- clean Ru(0001), H2 adsorbed, 1.01 nm² surface unit cell: r2SCAN+rVV10 (remark: the adsorbed molecule has a nearly broken bond) shortest distance from the molecule's H to the surface's Ru 1.70 Å, elongation of the molecule's most stretched H-H bond on adsorption 28 %, net Bader charge of the adsorbed molecule -0.07 e